DFT results

At the r²SCAN level, Zr substituting for Y in trigonal YSc₂ (P3̄m1) (sublattice concentration 1/9) shows a D(E) averaged from about 0.4 eV below to about 0.4 eV above EF of 1.643 states/eV per atom.
According to HSE03, tetragonal Sr₂Pd₃AuGa₄ (P4̄m2) has a D(E) averaged from about 0.4 eV below to about 0.4 eV above EF of 0.444 states/eV per atom.
At the r²SCAN level, cubic CaLaZnIn (F4̄3m) shows a formation energy from the elements of -0.48 eV per atom.
At the MACE-MPA-0 (machine-learned potential) level, the (100) surface of tetragonal K₂CdGeSe₄ (I4̄2m) (11.9-Å-thick slab) shows a surface energy γ of 0.19 J/m².